Simulation summary

PBEsol predicts that ScTi3Bi2P2 [P3m1] (remark: without LO-TO splitting) has a highest optical phonon frequency at Γ of 419 cm-1.

PET-OMat-S (machine-learned potential) predicts that ordered Cs0.5Rb0.5CuSb0.5P0.5 [P-3m1] (remark: without LO-TO splitting) has a highest optical phonon frequency at Γ of 247 cm-1.

PET-OMAD-S (machine-learned potential) gives Cu3Bi3Te5Se [Cm] (remark: without LO-TO splitting) a highest optical phonon frequency at Γ of 218 cm-1.

optB88-vdW predicts that YAg [Cmcm] (remark: without LO-TO splitting) has a highest optical phonon frequency at Γ of 143 cm-1.

PET-MAD-S 1.6 (machine-learned potential) predicts that Ti7As [I4/mmm] (remark: without LO-TO splitting) has a highest optical phonon frequency at Γ of 264 cm-1.

MACE-MPA-0 (machine-learned potential) predicts that LaMnNP [P4/nmm] (remark: without LO-TO splitting) has a highest optical phonon frequency at Γ of 576 cm-1.

PBEsol predicts that Rh7Cd [Fm-3m] (remark: without LO-TO splitting) has a highest optical phonon frequency at Γ of 259 cm-1.

CHGNet 0.3.0+D3(BJ) (machine-learned potential) gives InBiTa2O8 [I-4] (remark: without LO-TO splitting) a highest optical phonon frequency at Γ of 798 cm-1.

MACE-MPA-0 (machine-learned potential) gives TaCo4Al3 [P4/mmm] (remark: without LO-TO splitting) a highest optical phonon frequency at Γ of 369 cm-1.

r2SCAN+D4 gives C5H5FBrN [P2_1/m] (remark: without LO-TO splitting) a highest optical phonon frequency at Γ of 3254 cm-1.

r2SCAN gives a sheet of B2NSb (remark: without LO-TO splitting) a highest optical phonon frequency at Γ of 1129 cm-1.

PET-OMat-S (machine-learned potential) gives B2Al4Sb3As3 [P3m1] (remark: without LO-TO splitting) a highest optical phonon frequency at Γ of 558 cm-1.

PET-OMat-S (machine-learned potential) predicts that PbZn5S4Se2 [P3m1] (remark: without LO-TO splitting) has a highest optical phonon frequency at Γ of 302 cm-1.

PET-OMat-S (machine-learned potential) gives Ba2NiP2 [I4/mmm] (remark: without LO-TO splitting) a highest optical phonon frequency at Γ of 444 cm-1.

MACE-MPA-0 (machine-learned potential) gives ordered Hf0.5Ti0.5NbSi2 [Pmmm] (remark: without LO-TO splitting) a highest optical phonon frequency at Γ of 372 cm-1.

MACE-MPA-0 (machine-learned potential) predicts that BaCaY2O8 [Cm] (remark: without LO-TO splitting) has a highest optical phonon frequency at Γ of 936 cm-1.

PBEsol predicts that matlockite-type BaFI [P4/nmm] (remark: without LO-TO splitting) has a highest optical phonon frequency at Γ of 244 cm-1.

HSE06 predicts that RuCoCu2Al6 [P3m1] (remark: without LO-TO splitting) has a highest optical phonon frequency at Γ of 396 cm-1.

PET-OMat-S (machine-learned potential) gives Y2Co3NiSi4 [C222] (remark: without LO-TO splitting) a highest optical phonon frequency at Γ of 400 cm-1.

PET-MAD-S 1.6 (machine-learned potential) gives ordered Mg0.4Cd0.6Se0.2Te0.8 [Cm] (remark: without LO-TO splitting) a highest optical phonon frequency at Γ of 275 cm-1.

PET-MAD-S 1.6 (machine-learned potential) gives ordered PbCdSe0.5Te1.5 [Pmm2] (remark: without LO-TO splitting) a highest optical phonon frequency at Γ of 123 cm-1.

PET-OMAD-S (machine-learned potential) gives AgHg2GaSe2S2 [P1] (remark: without LO-TO splitting) a highest optical phonon frequency at Γ of 319 cm-1.

GFN1-xTB (tight binding) predicts that ZrTi2SnS8 [C2/m] (remark: without LO-TO splitting) has a highest optical phonon frequency at Γ of 369 cm-1.

EAM (force field) gives FeNiCo16 [C2/m] (remark: without LO-TO splitting) a highest optical phonon frequency at Γ of 314 cm-1.

EAM (force field) gives CoPtNi2 [P4/mmm] (remark: without LO-TO splitting) a highest optical phonon frequency at Γ of 285 cm-1.

HSE06 gives Zr3Zn4Si2 [P-62m] (remark: without LO-TO splitting) a highest optical phonon frequency at Γ of 331 cm-1.

PBEsol gives AgRhSi2 [P2_1/m] (remark: without LO-TO splitting) a highest optical phonon frequency at Γ of 440 cm-1.

PBEsol predicts that Sr2CuSb [Fm-3m] (remark: without LO-TO splitting) has a highest optical phonon frequency at Γ of 122 cm-1.

MACE-MPA-0+D3(BJ) (machine-learned potential) gives C8H10Se4 [P2_1] (remark: without LO-TO splitting) a highest optical phonon frequency at Γ of 3083 cm-1.

SevenNet-l3i5 (machine-learned potential) gives SrTl2As2 [R-3m] (remark: without LO-TO splitting) a highest optical phonon frequency at Γ of 146 cm-1.

PET-MAD-S 1.6+D3(BJ) (machine-learned potential) predicts that C2N2Se4 [P21/c] (remark: without LO-TO splitting) has a highest optical phonon frequency at Γ of 2142 cm-1.

PET-OMat-S (machine-learned potential) gives Cs2CrClBr5 [I4mm] (remark: without LO-TO splitting) a highest optical phonon frequency at Γ of 283 cm-1.